DFT results

Q: What does DFT (r2SCAN) give for NaGd(SeO4)2 (P-1)?
A: The minimum selenium–oxygen bond distance d_min is 1.63 Å, the minimum gadolinium–oxygen bond distance d_min is 2.32 Å and the minimum sodium–oxygen bond distance d_min is 2.34 Å.

Q: What does r2SCAN+rVV10 give for La4SnAs2 (I-42d)?
A: The electric field gradient Vzz at La is -7.59 ×10²¹ V/m², the ηQ(La) is 0.96, the La quadrupolar coupling constant CQ (absolute value) is 37.8 MHz, the highest nuclear quadrupole resonance frequency of lanthanum is 7.31 MHz, the electric field gradient Vzz at Sn is 0.55 ×10²¹ V/m² and the ηQ(Sn) is 0.00.

Task: estimate the r2SCAN+rVV10 shifted to the HSE06 gap result for K3ZrS3 (C2/m, no. 12).
Answer: 589 nm refractive index along an indicatrix axis inclined at 15° to a 1.53, refractive index nb at 589 nm 2.06 and refractive index at 589 nm at 27° to the c axis 2.37

Task: estimate the DFT (r2SCAN) result for K3Cu2Cl9 (P-3m1, no. 164).
Answer: volume 24.0 Å³/atom

Q: What does r2SCAN+rVV10 give for Tl4CeBi3Se8 (R-3m)?
A: The formation energy relative to the convex hull is 2 meV per atom, the atomization energy per atom is 3.46 eV/atom, the density is 7.70 g/cc and the energy of formation including the spin-orbit interaction is -0.685 eV/atom.

Task: estimate the DFT (r2SCAN) result for LiOsO4 (P2/c).
Answer: mean Bader charge on lithium atoms 0.92 e, mean Bader charge on osmium atoms 2.73 e and mean Bader charge on oxygen atoms -0.91 e

Q: What does DFT (r2SCAN) give for Li6Ti2O7 (P-1, no. 2)?
A: The n(Ti 3d) per atom summed over filled states is 2.0, the centroid of the occupied Ti 3d PDOS (E_VBM = 0) is -2.89 eV, the n(O 2p) per atom summed over filled states is 5.1 and the centroid of the occupied O 2p PDOS (E_VBM = 0) is -1.90 eV.

Q: What does DFT (r2SCAN) give for Sc3FeGe3 (C2/m, no. 12)?
A: The mean Bader charge on scandium atoms is 1.50 e, the mean Bader charge on iron atoms is -0.29 e and the mean Bader charge on germanium atoms is -1.41 e.

Q: What does r2SCAN+rVV10 give for K2TlUS4 (P2/m, no. 10)?
A: The valence-band hole effective mass at an angle of 8° to c is 0.53 m₀, the b-axis hole effective mass is 1.2 m₀ and the hole mass 8° off the bc-plane normal is 4.7 m₀.

Q: What does r2SCAN+rVV10 give for Ba2BiSbS5 (Cmc21, no. 36)?
A: The centroid of the occupied Sb 5s PDOS (E_VBM = 0) is -8.81 eV, the n(Sb 5p) per atom summed over filled states is 2.4, the n(S 3p) per atom summed over filled states is 5.0 and the centroid of the occupied S 3p PDOS (E_VBM = 0) is -3.06 eV.

Q: What does r2SCAN+U give for LaCrSnO6 (P-31c, no. 163)?
A: The effective mass of conduction electrons within the a–b plane is 4.2 m₀ and the electron effective mass me* along the c direction is 3.8 m₀.

Q: What does r2SCAN+U+rVV10 give for Al2CrCl8 (Pca21, no. 29)?
A: The calculated direct gap Eg^dir is 1.76 eV.

Q: What does r2SCAN+rVV10 give for Ca2ZnSb2 (Pnma, no. 62)?
A: The shear modulus G is 26.6 GPa, the elastic modulus is 65.1 GPa, the ν is 0.22, the density is 4.67 g/cc, the modulus of hydrostatic compression is 34.0 GPa and the universal anisotropy index A^U is 1.2.

Task: estimate the DFT (r2SCAN) result for TiNiC (P-62m, no. 189).
Answer: electric field gradient Vzz at Ti 1.24 ×10²¹ V/m², ηQ(Ti) 0.75, Ti quadrupolar coupling constant CQ (absolute value) 7.43 MHz, highest nuclear quadrupole resonance frequency of titanium 1.50 MHz, electric field gradient Vzz at Ni -2.90 ×10²¹ V/m² and ηQ(Ni) 0.57

Q: What does hybrid DFT (HSE06) give for Ra2YbRuO6 (Fm-3m)?
A: The calculated direct gap Eg^dir is 2.28 eV.

Task: estimate the DFT (r2SCAN) result for calcium indium sulfide (CaIn2S4) (Cmcm, no. 63).
Answer: conduction-band effective mass 0.34 m₀

Task: estimate the DFT (r2SCAN) result for Ni3Pd3S8 (R-3m, no. 166).
Answer: minimum nickel–sulfur bond distance d_min 2.29 Å and minimum palladium–sulfur bond distance d_min 2.33 Å

Q: What does DFT (r2SCAN) give for Y4Ni3Pd (Pmm2, no. 25)?
A: The mean Bader charge on yttrium atoms is 1.53 e, the mean Bader charge on nickel atoms is -1.47 e and the mean Bader charge on palladium atoms is -1.71 e.

Task: estimate the hybrid DFT (HSE06) result for C12H18O4 (P-1, no. 2).
Answer: calculated energy gap 6.50 eV

Q: What does DFT (r2SCAN) give for YNiZnGe2 (I-4m2, no. 119)?
A: The real part of the dielectric function at 633 nm is -0.21 and the Im(ε) at 633 nm is 16.

Task: estimate the DFT (r2SCAN) result for ZrTi2Pd4Sb4 (I-42m, no. 121).
Answer: B0 114 GPa

Q: What does DFT (r2SCAN) give for Hf2ZnB2 (Cmmm, no. 65)?
A: The real part of the dielectric function at 633 nm is 7.1 and the Im(ε) at 633 nm is 15.

Task: estimate the DFT (r2SCAN) result for Ba2Y3Sn4 (P21/c, no. 14).
Answer: density of states at the Fermi level 0.21 per eV per atom

Q: What does DFT (r2SCAN) give for SrCa2V2O8 (R-3m, no. 166)?
A: The dE_g/dP is 5.4 meV/GPa, the calculated volume deformation potential of the band gap aV is -0.51 eV, the calculated hydrostatic deformation potential of the lowest direct gap (dE/d ln V) is -1.02 eV and the modulus of hydrostatic compression is 93.4 GPa.

Task: estimate the r2SCAN+rVV10 result for BaSnBi2 (Cmcm, no. 63).
Answer: B0 39 GPa

Q: What does DFT (r2SCAN) give for NiPt5 (C2/m)?
A: The volume is 14.7 Å³/atom.

Task: estimate the DFT (r2SCAN) result for MgRh2Zn6 (C2/m).
Answer: absorptive part of the interband relative permittivity at 0.5 eV 75, absorptive part of the interband relative permittivity at 0.75 eV 44, absorptive part of the interband relative permittivity at 1 eV 29, absorptive part of the interband relative permittivity at 1.25 eV 23, absorptive part of the interband relative permittivity at 1.5 eV 18 and absorptive part of the interband relative permittivity at 2 eV 15

Q: What does r2SCAN+rVV10 give for Ba8As4OF2 (I4/mmm, no. 139)?
A: The dE_g/dP is -28.9 meV/GPa, the calculated volume deformation potential of the band gap aV is 1.29 eV, the calculated hydrostatic deformation potential of the lowest direct gap (dE/d ln V) is 1.29 eV and the modulus of hydrostatic compression is 44.6 GPa.

Q: What does DFT (r2SCAN) give for Sr3Pd2Cu3 (Cmcm, no. 63)?
A: The volume is 24.0 Å³/atom.

Task: estimate the DFT (r2SCAN) result for rock-salt PaP.
Answer: n(Pa 6d) per atom summed over filled states 3.0, n(Pa 5f) per atom summed over filled states 1.6, centroid of the occupied Pa 5f PDOS (EF = 0) -1.27 eV, n(P 3p) per atom summed over filled states 3.3 and centroid of the occupied P 3p PDOS (EF = 0) -3.37 eV

Q: What does r2SCAN+rVV10 shifted to the HSE06 gap give for RbGeSbBr6 (P312)?
A: The RI at 589 nm (polarization ⊥ c) is 2.26 and the RI at 589 nm (along c) is 2.22.

Task: estimate the r2SCAN+U result for Sr3ZnNiO6 (R-3c, no. 167).
Answer: mean Bader charge on strontium atoms 1.59 e, mean Bader charge on zinc atoms 1.27 e, mean Bader charge on nickel atoms 1.48 e and mean Bader charge on oxygen atoms -1.25 e